With rev-vdW-DF2, we obtain for an ordered monolayer of the phosphonic acid C18H39O3P (R-PO(OH)2 → RPO3H* + ½ H2, R = octadecyl) on unmodified gold (111) (3.92 molecules per square nanometre, with 2 in the computational cell) (remark: this kind of calculation missed its lab check; without the herringbone reconstruction) a monolayer thickness d between the uppermost atoms of the uncoated substrate and of the molecules, neglecting H of 18.9 Å.
With rev-vdW-DF2, we obtain for an ordered monolayer of the carboxylic acid C12H24O2 (R-COOH → RCOO* + ½ H2, R = undecyl) on unmodified cobalt (0001) (3.81 molecules per square nanometre, with 1 in the computational cell) (remark: this kind of calculation missed its lab check) a monolayer thickness d between the uppermost atoms of the uncoated substrate and of the molecules, neglecting H of 12.5 Å.
Calculations on an ordered monolayer of the amine C12H27N (R-NH2 → RNH2*, R = dodecyl) on unmodified tungsten (110) (4.04 molecules per square nanometre, with 2 in the computational cell) with rev-vdW-DF2 (remark: this kind of calculation missed its lab check) yield a monolayer thickness d between the uppermost atoms of the uncoated substrate and of the molecules, neglecting H of 12.7 Å.
Calculations on an ordered monolayer of the phosphonic acid C11H26NO3P (R-PO(OH)2 → RPO3H* + ½ H2, R = 11-aminoundecyl) on unmodified copper (111) (4.55 molecules per square nanometre, with 1 in the computational cell) with rev-vdW-DF2 (remark: this kind of calculation missed its lab check) yield a monolayer thickness d between the uppermost atoms of the uncoated substrate and of the molecules, neglecting H of 14.8 Å.
Calculations on an ordered monolayer of the sulfonic acid C10H5F17O3S (R-SO3H → RSO3* + H*, R = 1H,1H,2H,2H-perfluorodecyl, H* on a surface anion) on bare (-111)-oriented monoclinic HfO2 surface (3.44 molecules per square nanometre, with 3 in the computational cell) with rev-vdW-DF2 (remark: this kind of calculation missed its lab check) yield a monolayer thickness d between the uppermost atoms of the uncoated substrate and of the molecules, neglecting H of 13.6 Å.
With rev-vdW-DF2, we obtain for an ordered monolayer of the aminosilane C10H12F5NSi (O-H* + R-SiMe2(NMe2) → O-SiMe2R* + HNMe2, R = pentafluorophenyl) on α-cristobalite SiO2(101) (4.9 single silanols/nm²) (2.45 molecules per square nanometre, with 2 in the computational cell) (remark: this kind of calculation missed its lab check) a monolayer thickness d between the uppermost atoms of the uncoated substrate and of the molecules, neglecting H of 6.2 Å.
Calculations on an ordered monolayer of the alkene C14H25F3 (Si-H* + R-CH=CH2 → Si-CH2CH2R*, R = 12,12,12-trifluorododecyl) on Si(111), with one H on each top Si atom (3.91 molecules per nm², 2 per cell) with rev-vdW-DF2 (remark: this kind of calculation missed its lab check) yield a monolayer thickness d between the uppermost atoms of the uncoated substrate and of the molecules, neglecting H of 14.6 Å.
With rev-vdW-DF2, we obtain for an ordered monolayer of the alcohol C10H5F17O (R-OH → RO* + H*, R = 1H,1H,2H,2H-perfluorodecyl, H* on a surface anion) on adsorbate-free α-Al2O3(0001) (3.41 molecules per square nanometre, with 2 in the computational cell) (remark: this kind of calculation missed its lab check) a monolayer thickness d between the uppermost atoms of the uncoated substrate and of the molecules, neglecting H of 12.6 Å.
Calculations on an ordered monolayer of the sulfonic acid C4H10O3S (R-SO3H → RSO3* + ½ H2, R = butyl) on bare Mo(110) (3.58 molecules per nm², 1 per cell) with rev-vdW-DF2 (remark: this kind of calculation missed its lab check) yield a monolayer thickness d between the uppermost atoms of the uncoated substrate and of the molecules, neglecting H of 6.1 Å.
With rev-vdW-DF2, we obtain for an ordered monolayer of the phosphonic acid C18H39O3P (R-PO(OH)2 → RPO3* + H2, R = octadecyl) on bare TiN(100) (3.2 molecules per nm², 2 per cell) (remark: this kind of calculation missed its lab check) a monolayer thickness d between the uppermost atoms of the uncoated substrate and of the molecules, neglecting H of 16.4 Å.
Calculations on an ordered monolayer of the sulfonic acid C8H18O3S (R-SO3H → RSO3* + H*, R = octyl, H* on a surface anion) on bare (-111)-oriented monoclinic ZrO2 surface (2.25 molecules per square nanometre, with 1 in the computational cell) with rev-vdW-DF2 (remark: this kind of calculation missed its lab check) yield a monolayer thickness d between the uppermost atoms of the uncoated substrate and of the molecules, neglecting H of 6.0 Å.
Calculations on an ordered monolayer of the sulfonic acid C8H18O3S (R-SO3H → RSO3* + ½ H2, R = octyl) on unmodified ruthenium (0001) (3.17 molecules per square nanometre, with 1 in the computational cell) with rev-vdW-DF2 (remark: this kind of calculation missed its lab check) yield a monolayer thickness d between the uppermost atoms of the uncoated substrate and of the molecules, neglecting H of 9.5 Å.
With rev-vdW-DF2, we obtain for an ordered monolayer of the phosphonic acid C8H19O3P (R-PO(OH)2 → RPO3H* + H*, R = octyl, H* on a surface anion) on bare rutile TiO2(110) (5.23 molecules per square nanometre, with 2 in the computational cell) (remark: this kind of calculation missed its lab check; sensitive to the slab's thickness; not every molecule is bonded to the surface; protons moved, so the layer isn't quite the equation's product) a monolayer thickness d between the uppermost atoms of the uncoated substrate and of the molecules, neglecting H of 12.0 Å.
With rev-vdW-DF2, we obtain for an ordered monolayer of the amine C18H39N (R-NH2 → RNH2*, R = octadecyl) on bare (111)-oriented Cu2O surface (3.23 molecules per square nanometre, with 1 in the computational cell) (remark: this kind of calculation missed its lab check; a non-stoichiometric surface may be more stable; includes a rearrangement of the surface) a monolayer thickness d between the uppermost atoms of the uncoated substrate and of the molecules, neglecting H of 15.0 Å.
Calculations on an ordered monolayer of the carboxylic acid C5H10O2 (R-COOH → RCOO* + ½ H2, R = butyl) on unmodified tantalum (110) (4.35 molecules per square nanometre, with 1 in the computational cell) with rev-vdW-DF2 (remark: this kind of calculation missed its lab check; a carboxylate has bent over, and binds through its carbon too) yield a monolayer thickness d between the uppermost atoms of the uncoated substrate and of the molecules, neglecting H of 5.8 Å.
Calculations on an ordered monolayer of the thiol C12H26S (R-SH → RS* + ½ H2, R = dodecyl) on unmodified platinum (111) (3.75 molecules per square nanometre, with 1 in the computational cell) with rev-vdW-DF2 (remark: this kind of calculation missed its lab check) yield a monolayer thickness d between the uppermost atoms of the uncoated substrate and of the molecules, neglecting H of 12.1 Å.
With rev-vdW-DF2, we obtain for an ordered monolayer of the phosphonic acid C7H9O3P (R-PO(OH)2 → RPO3H* + H*, R = benzyl, H* on a surface anion) on bare wurtzite ZnO(10-10) (3.98 molecules per square nanometre, with 2 in the computational cell) (remark: this kind of calculation missed its lab check; protons moved, so the layer isn't quite the equation's product) a monolayer thickness d between the uppermost atoms of the uncoated substrate and of the molecules, neglecting H of 7.2 Å.
Calculations on an ordered monolayer of the thiol C4H10S (R-SH → RS* + ½ H2, R = butyl) on bare Ir(111) (4.49 molecules per nm², 2 per cell) with rev-vdW-DF2 (remark: this kind of calculation missed its lab check) yield a monolayer thickness d between the uppermost atoms of the uncoated substrate and of the molecules, neglecting H of 6.0 Å.
With rev-vdW-DF2, we obtain for an ordered monolayer of the amine C18H39N (R-NH2 → RNH2*, R = octadecyl) on bare monoclinic WO3(001) (3.69 molecules per nm², 2 per cell) (remark: this kind of calculation missed its lab check) a monolayer thickness d between the uppermost atoms of the uncoated substrate and of the molecules, neglecting H of 14.7 Å.